Formula & Space group & Functional & Linear-in-k spin-splitting parameter of the valence band edge from HSE06 [eV Å] & Overall uniaxial spin fraction at the conduction band minimum in HSE06 [%] & Eg^dir − Eg (HSE06+SOC) [eV] & HSE06 overall share of valence-band-edge spins along a single axis [%] & HSE06 VBM valley splitting [meV] \\
\hline
tetragonal Br4OW & I4 & HSE06 with spin-orbit coupling & 0.11 & 50 & 0.00 & 65 & 0.000 \\
rhombohedral BaBiO6PbTa & R3 & HSE06 with spin-orbit coupling & 0.21 & 50 & 0.30 & 76 & 0.000 \\
WSeBr4 & I4 & HSE06 with spin-orbit coupling & 0.24 & 50 & 0.12 & 36 & 0.000 \\